Calculated properties

| Formula | Theory | Remark | Result |
|---|---|---|---|
| Ti3Al (0001)/HfS2 (0001) stack | r2SCAN+rVV10 | this method failed a lab check: work of separation | interfacial work of separation 1.88 J/m² |
| Pm-3m FeNi3(111) on Pmmn Cu3Al(001) | r2SCAN+rVV10 | - | interfacial work of separation 3.85 J/m²; shortest film–substrate distance 2.41 Å; contact potential difference 0.276 eV |
| WSe2 (0001)/ScAl3N4 (010) [wurtzite (11-20)] stack | r2SCAN+rVV10 | - | interfacial work of separation 0.423 J/m²; shortest film–substrate distance 3.13 Å; interfacial dipole shift 0.0917 eV |
| Ta2N (0001)/Rb2PtC2 (11-20) stack | r2SCAN+rVV10 | this method failed a lab check: work of separation | interfacial work of separation 1.73 J/m² |
| SiO2 (110) (I-42d)/Lu2Ti2O7 (100) stack, fit 3 | r2SCAN+rVV10 | - | interfacial work of separation 1.36 J/m²; shortest film–substrate distance 1.60 Å; interfacial dipole shift 0.661 eV |
| TiO2 (101) (I4_1/amd)/RbErO2 (10-14) stack | r2SCAN+rVV10 | - | interfacial work of separation 0.872 J/m²; shortest film–substrate distance 1.76 Å; interfacial dipole shift 2.28 eV |
| Sb2S3 (100)/GdGaO3 (001) stack | r2SCAN+rVV10 | - | interfacial work of separation 0.704 J/m²; shortest film–substrate distance 2.20 Å; interfacial dipole shift -0.00588 eV |
| RbLaS2 (10-14)/InP (110) stack | r2SCAN+rVV10 | - | interfacial work of separation 0.613 J/m²; shortest film–substrate distance 2.62 Å; interfacial dipole shift -1.63 eV |
| R-3c Ga2O3(01-12) on P21 HfZrO4(001) [ferroelectric hafnia (100)] | r2SCAN+rVV10 | - | interfacial work of separation 2.43 J/m²; shortest film–substrate distance 1.91 Å; interfacial dipole shift -0.259 eV |
| Bi (0001) deposited on W2C (111) | r2SCAN+rVV10 | - | interfacial work of separation 1.94 J/m²; min(W_sep, 2γ_metal) 0.622 J/m²; wetting angle 0 °; interfacial separation 1.39 Å |
| CuS2 (100)/Ni2B (101) stack | r2SCAN+rVV10 | - | interfacial work of separation 1.96 J/m²; shortest film–substrate distance 1.98 Å; contact potential difference 0.247 eV |
| AlInN2 (010) [wurtzite (10-10)]/monoclinic BiVO4 (010) stack | r2SCAN+rVV10 | - | interfacial work of separation 1.44 J/m²; shortest film–substrate distance 2.16 Å; interfacial dipole shift -1.06 eV |
| hexagonal GaN (11-20)/cubic ZnS (110) stack, fit 2 | r2SCAN+rVV10 | - | interfacial work of separation 0.699 J/m²; shortest film–substrate distance 1.98 Å; interfacial dipole shift -0.649 eV |
| Cmcm SnSe(010) on Cmce LaOS(201) | r2SCAN+rVV10 | - | interfacial work of separation 0.590 J/m²; shortest film–substrate distance 2.15 Å; interfacial dipole shift 0.849 eV |
| Mo3Al2C (100)/WB (001) stack | r2SCAN+rVV10 | - | interfacial work of separation 4.20 J/m²; shortest film–substrate distance 1.65 Å; contact potential difference -0.342 eV |
| Pmmn Ag3Sn(001) on P42/mnm MoO2(100) | r2SCAN+rVV10 | - | interfacial work of separation 0.764 J/m²; shortest film–substrate distance 2.14 Å; contact potential difference -1.78 eV |